Computed values

## CdS [P6_3mc], (11-20) prismatic stacking fault, R = 1/2[1-101], 29 Å between successive fault planes
HSE06 on r2SCAN geometries results
remark: not checked against measurements; a shift away from the gap comes only from the repetition
computed band gap narrowing: 0.044 eV
valence band edge relative to the perfect crystal's: 0.067 eV
conduction band edge relative to the perfect crystal's: 0.023 eV

## AlMo3 [Pm-3n], interstitial Mo (Mo_i), most favourable hollow-site position identified, excluding dumbbell configurations
RPBE + dilute-defect thermodynamics with r2SCAN vibrations results
remark: not checked against measurements
log10 of the equilibrium concentration per lattice site at 400 °C (stoichiometric crystal): -47.7
log10 of the equilibrium concentration per lattice site at 400 °C (0.2 at.% excess Al): -49.2
log10 of the equilibrium concentration per lattice site at 400 °C (0.2 at.% excess Mo): -46.3